DFT results

compound  functional  remark  result
LaTe (100) [Fm-3m]/PmPo (100) [Fm-3m]  r²SCAN+rVV10  -  work of interfacial separation 0.979 J m-2; shortest distance across the interface 3.12 angstrom; contact potential difference -0.482 eV
Ag(001) on BaO-ended BaTiO3(001) (cubic perovskite structure)  r²SCAN+rVV10  this method failed a lab check: a work of adhesion's change between two substrates  work of separation (WoS) 0.540 J m-2; work of adhesion (lesser of the work of separation and twice the metal surface energy) 0.537 J m-2; Young–Dupré contact angle 126 degrees
WSe2 (0001) [P63/mmc]/BaI2 (001) [Pnma]  r²SCAN+rVV10  -  work of interfacial separation 0.230 J m-2; shortest distance across the interface 3.48 angstrom; interfacial dipole energy -0.170 eV
TiC (100) [Fm-3m]/Ba3In2O6 (001) [I4/mmm]  r²SCAN+rVV10  this method failed a lab check: work of separation  work of interfacial separation 1.17 J m-2